First-principles data

According to r2SCAN meta-GGA, Mo substituting for Si at the (101) twin boundary in MnP-type NiSi (one solute atom per 1.01 nm²) (remark: not checked against measurements; the fracture surfaces are metastable; may depend strongly on the coverage) has an effect of solute on work of separation, per solute atom, Rice-Wang (positive = cohesion-enhancing, negative = embrittling), ground-state solute site on either fracture surface of 0.13 eV, a segregation-induced change in ideal work of fracture per unit area, solute at its most stable site on either fracture surface of 0.02 J/m^2 and an energy to transfer the solute from a substitutional site in bulk NiSi to its most stable site on either fracture surface of -1.11 eV. At the r²SCAN molecular dynamics level, a lattice In atom given an initial recoil energy in InP (indium monophosphide) [No. 216] (primary knock-on atom with 4 bonds to P, directed along [-1 -0.72 0.65], 11° from head-on with a bonded neighbor, aimed 0.5 Å wide of the P atom 2.5 Å ahead, 144-atom system at 0 K) (remark: not checked against measurements; from the kinematics of one head-on collision with a free atom) shows a threshold Xe ion energy for any lasting displacement damage of 16.5 eV and a threshold electron energy for any lasting knock-on damage of 556 keV.